First-principles data

DFT-HSE06 gives the point defect Al(Ge) in LaZn2GaGe (lanthanum zinc gallium germanide) (space group Cmme) (site fraction 1/6) a DOS within ~0.4 eV of E_F of 0.185 states/eV per atom.

r²SCAN+D4 gives the point defect Ga(Al)^0 (site 4 of 4) in Al4Ga4N7P (space group Cm) (32-atom supercell, referenced to the pure elements) (remark: doubtful: it includes the strain energy of another functional's geometry) a ΔE_f of 1.8 eV.

AM05 predicts that the point defect Tl(Hg) in Ag2HgS2SnTe2 (space group C2) (site fraction 1/4) (remark: doubtful) has a net magnetic moment of the simulation cell (spin only) of 0.125 μ_B and a maximum spin magnetic moment on a single atom of 0.017 μ_B.

DFT-r2SCAN predicts that the (001) face of Ca3CrN3 (calcium chromium nitride) (space group Cmcm) (slab thickness = 12.5 Å) has a specific surface energy of 0.8 J m-2.

rigid-ion Morse (force field) predicts that the (100) face of K2NiF4-type Ca2O4Si (space group I4/mmm) (slab thickness = 7.1 Å) has a specific surface energy of 1.4 J m-2.

DFT (LDA) gives the point defect In(Ca) in C2CaN2S2 (space group P-1) (site fraction 1/6) (remark: doubtful: the moment doesn't fit the electron count, so bands are partly filled on this k-mesh) a net magnetic moment of the simulation cell (spin only) of 0.835 μ_B and a maximum spin magnetic moment on a single atom of 0.378 μ_B.

DFT-r2SCAN predicts that a (001) film of SrIrIn2 (about 8 Å thick, with Al for the outermost In) has a DOS within ~0.2 eV of E_F of 0.448 states/eV per atom.

DFT-HSE06 gives the point defect Ni(Ag) (site 1 of 3) in intermetallic PdAu2Ag5 (space group Pbam) (x_Ni = 10%) a DOS within ~0.4 eV of E_F of 0.285 states/eV per atom.

r²SCAN+D4 predicts that the point defect Cl(Se) in Mg2CuGaSe4 (magnesium copper gallium selenide) (space group I-42m) (site fraction 1/20) (remark: doubtful: it includes the strain energy of another functional's geometry) has a substitution energy E_sub of 0.4 eV.

r²SCAN+D3(BJ) gives a nanosheet of ordered Hf0.6Zr0.4S0.4Se1.6 (space group Cm) (2-layer) a hole eff. mass (directional harmonic avg.) of 0.211 m0.

DFT-r2SCAN gives AsNpTe (space group P4/nmm) a net spin moment of 1.2 μB per atom.

GFN1-xTB (tight binding) gives the point defect V(Si)^0 (next to 4 Ge) in C3Ge10Si3 (space group P3m1) (48-atom simulation cell) (remark: doubtful: a label or description may not fit the structure that was computed) a DOS within ~0.4 eV of E_F of 0.229 states/eV per atom.

HSEsol gives the (11-20) surface of MgCu2Se2 (space group R-3m) (7.8 Å film) a calculated bandgap of 1.8 eV.

DFT (LDA) predicts that a nanosheet of 1T-SSeSn (thickness 1 layer) (remark: doubtful) has an ionization potential of 6.5 eV.

DFT-HSE06 gives the point defect V(Ca)^0 (13-fold site) in intermetallic Ca3Pd2Ag (space group P4/mmm) (24-atom supercell, referenced to the pure elements) (remark: doubtful: it includes the strain energy of another functional's geometry) a ΔE_f of 1.9 eV.

DFT-r2SCAN gives a neutral Br vacancy (site 1 of 2) in Na2PbMnBr6 (space group R3) (30-atom cell, from the pure elements) a ΔE_f of 3.5 eV.

DFT-r2SCAN predicts that the point defect Se(I) in Cl2I2MgRb2 (space group I4/mmm) (site fraction 1/10) has a net magnetic moment of the simulation cell (spin only) of 1 μ_B.

r²SCAN+rVV10 gives the point defect V(P)^0 (site 2 of 4) in ordered Ta0.75Nb0.25P (space group Pmm2) (32-atom simulation cell) a DOS within ~0.4 eV of E_F of 0.272 states/eV per atom.

BEEF-vdW gives the (010) surface of CaY5Se6 (space group C2/m) (6.0 Å film) (remark: doubtful: it includes the strain energy of another functional's geometry) a specific surface energy of 0.9 J m-2.

DFT-PBEsol gives the point defect Zr(Ti)^0 (next to 8 Si, 2 Ti and 2 Zr) in ordered Zr0.5Ti1.5VSi3 (space group Pm) (24-atom simulation cell) a DOS within ~0.4 eV of E_F of 0.627 states/eV per atom.

N12 predicts that In3Te4 (indium telluride) (space group R-3m) has a DOS within ~0.4 eV of E_F of 0.240 states/eV per atom.

LAK predicts that a neutral Ru-on-Se antisite in RuSe2 (space group Pa-3) (24-atom cell) has a net magnetic moment of the simulation cell (spin only) of 2 μ_B and a maximum spin magnetic moment on a single atom of 1.435 μ_B.

DFT-r2SCAN gives the (010) face of intermetallic Ti2Cu3Al (space group Cmmm) (slab thickness = 19.0 Å) a net spin moment of 0.3 μB per atom.

DFT-r2SCAN predicts that a neutral Si vacancy (site 6 of 8) in Pt5Ni3Si8 (space group Pm) (32-atom cell, from the pure elements) has a ΔE_f of 0.8 eV.